Formula & Symmetry & Case & Theory & Average surface stress (f_xx + f_yy)/2 (positive in tension) [N/m] \\
\hline
BaSrMgAsP & Cmc21 & (010) surface, ending in Ba over P & r2SCAN+rVV10 & -0.4 \\
CaPtO3 & Cmcm, orthorhombic & (100)-oriented surface, CaPtO3 termination above CaPtO3 & r²SCAN & -0.2 \\
Rb2WBr6 & C2/m, monoclinic & (110)-oriented surface, RbBr3 termination above W & r2SCAN+U+rVV10 & 0.1 \\
ternary skutterudite Rh2Ge3Se3 & R-3, rhombohedral & (11-20)-oriented surface, half a layer of Rh4Ge2Se2 termination above Ge2Se2 & r²SCAN & 0.2 \\
Zr5Sn3 & P6_3/mcm, hexagonal & (0001)-oriented surface, half a layer of Zr termination above Zr3Sn3 & r²SCAN & 1.8 \\
ullmannite-type IrSbSe & - & (210)-oriented surface, Sb termination above Ir & r²SCAN & 0.7 \\
Rb2Ag(SCN)3 & P2_1/c, monoclinic & (010)-oriented surface, Rb termination above N & r²SCAN & 0.0 \\
YPd2Ga3 & P6/mmm & (0001) surface, ending in half a plane of Ga over YPd2 & r²SCAN & 1.4 \\